Computed values

formula & system & theory & remark & transition-state cell volume normalized per cation site [Å^3] & calculated electronic band gap (at the transition state) [eV] \\
\hline
La-doped polar orthorhombic Hf$_{0.5}$Zr$_{0.5}$O$_{2}$ (Pca2₁) with La on 6.25% of cation sites and charge-compensating vacancies on 1.56% of O sites & ε = +2% (biaxial), (001) film, Hf$_{15}$Zr$_{15}$La$_{2}$O$_{63}$ SQS supercell, uniform P reversal along the tetragonal-mediated path & r2SCAN+rVV10 & the tetragonal structure is no minimum here, so the path may pass by others & 35.22 & 3.95 \\